Task: estimate the HSE06 result for 1T-TiTe2.
Answer: lattice parameter a 3.782 angstrom and c 7.065 angstrom
In the lab, it shows a = 3.77, c = 6.51 Å (CdI2 type (C6)).

Q: What does r²SCAN0 give for LiAlO2 in P4_12_12, #92?
A: The computed minimum vertical gap between the valence and conduction bands is 7.83 eV.